Simulation summary

Q: What does DFT-r2SCAN give for a (130)-oriented surface of Zr3WN6 (zirconium tungsten nitride) (space group Cmc21, orthorhombic) (top layer N, then Zr and N)?
A: The surface energy is 1.6 J/m2.

Q: What does r²SCAN+rVV10 with HSE06 band edges give for a Te-on-Cd antisite (TeCd) in sphalerite-type cadmium(II) telluride?
A: The transition level above valence band (+2/+1) is 0.15 eV, the transition level below conduction band (+2/+1) is 1.42 eV, the transition level above valence band (+1/0) is 0.48 eV, the transition level below conduction band (+1/0) is 1.09 eV, the transition level above valence band (0/-1) is 1.32 eV and the transition level below conduction band (0/-1) is 0.25 eV.

Task: estimate the DFT-r2SCAN result for a self-trapped hole polaron in monoclinic sodium hexafluoroscandate.
Answer: trapping energy 2.26 eV, level above valence band 5.34 eV and distortion energy 3.08 eV

Q: What does DFT-r2SCAN give for a (10-10)-oriented surface of titanium(II) telluride (space group P63/mmc, hexagonal) (top layer Te, then 2 Ti)?
A: The tensile surface stress averaged over directions is 0.2 N/m.

Q: What does DFT-HSE06 give for a Ti–O defect pair (Ti_Si–O_i) in 4H-carborundum?
A: The metastable transition level above valence band (0/-1) is 3.13 eV, the metastable transition level below conduction band (0/-1) is 0.01 eV, the metastable transition level above valence band (-1/-2) is 2.00 eV and the metastable transition level below conduction band (-1/-2) is 1.14 eV.

Task: estimate the r²SCAN with HSE06 band edges result for Te on Sb's site in ZrRhSb (space group F-43m) (remark: further charges may be stable).
Answer: transition level above valence band (+1/0) 1.49 eV and transition level below conduction band (+1/0) 0.05 eV

Q: What does r²SCAN+rVV10 with HSE06 band edges give for Sb vacancy in Ga2AlSb3 (space group I-4m2) (site 2c at 0 0.5 0.25) (remark: further charges may be stable)?
A: The unpaired electrons (charge +1) is 0.00, the unpaired electrons (charge 0) is 1, the unpaired electrons (charge -1) is 0.00 and the unpaired electrons (charge -3) is 0.00.

Task: estimate the DFT-HSE06 result for Cd-site Li (LiCd) in ordered Cd0.5Zn0.5Te (space group P-4m2, tetragonal).
Answer: transition level above valence band (0/-1) 0.06 eV and transition level below conduction band (0/-1) 1.76 eV